First-principles data

TaNbMn2Cr2 (space group Imm2) was studied in PET-OMat-S (machine-learned potential) (remark: without LO-TO splitting), where its top optical phonon equals 354 cm-1.

SnZnSe2 (space group P3m1) was studied in PET-OMAD-S+D3(BJ) (machine-learned potential) (remark: without LO-TO splitting), where its top optical phonon equals 272 cm-1.

hexagonal Ga$_{2}$La (space group P6/mmm) was studied in SG4 (remark: without LO-TO splitting), where its top optical phonon equals 248 cm-1.

Within r2SCAN meta-GGA, hexagonal Fe$_{6}$VNb (space group P$\bar{6}$m2) (remark: doubtful: it relaxed to a cell whose proportions differ from the given one's by over 8%; without LO-TO splitting) is found to have a top optical phonon of 305 cm-1.

tetragonal Cd$_{3}$Fe$_{4}$Ge (space group P4/mmm) was studied in PET-OMat-S (machine-learned potential) (remark: without LO-TO splitting), where its top optical phonon equals 233 cm-1.

CdGaSbSe (space group R3m) was studied in GGA-PBEsol (remark: without LO-TO splitting), where its top optical phonon equals 222 cm-1.

monoclinic CdPbSn$_{4}$Se$_{6}$ (space group C2/m) was studied in MACE-MPA-0 (machine-learned potential) (remark: without LO-TO splitting), where its top optical phonon equals 142 cm-1.

zinc blende ZnPo was studied in optB88-vdW (remark: without LO-TO splitting), where its top optical phonon equals 154 cm-1.

Within GGA-PBEsol, Sr2Pd3MgBi4 (space group P-4m2) (remark: without LO-TO splitting) is found to have a top optical phonon of 248 cm-1.

Within GFN1-xTB (tight binding), trigonal Mo$_{2}$Nb$_{2}$S$_{7}$Se (space group P3m1) (remark: doubtful: it relaxed to a cell whose proportions differ from the given one's by over 8%; without LO-TO splitting) is found to have a top optical phonon of 403 cm-1.

Within MACE-MPA-0 (machine-learned potential), monoclinic Ti$_{2}$PdCo (space group Pm) (remark: doubtful; without LO-TO splitting) is found to have a top optical phonon of 212 cm-1.

Within EAM (force field), tetragonal Pt$_{9}$Fe$_{7}$ (space group I4/mmm) (remark: not the ground state; doubtful: it relaxed to a cell whose proportions differ from the given one's by over 8%; without LO-TO splitting) is found to have a top optical phonon of 227 cm-1.

CuPt-ordered Ga$_{2}$PAs (at 0.5 GPa) was studied in GFN1-xTB (tight binding) (remark: without LO-TO splitting), where its top optical phonon equals 307 cm-1.

tetragonal Nb$_{2}$Ge (space group I4/mmm) was studied in GGA-PBEsol (remark: without LO-TO splitting), where its top optical phonon equals 216 cm-1.

tetragonal SnPb$_{2}$SiP$_{4}$ (space group I$\bar{4}$) was studied in GGA-PBEsol (remark: without LO-TO splitting), where its top optical phonon equals 467 cm-1.

monoclinic TeAsBr (space group P2$_{1}$/m) was studied in rev-vdW-DF2 (remark: without LO-TO splitting), where its top optical phonon equals 219 cm-1.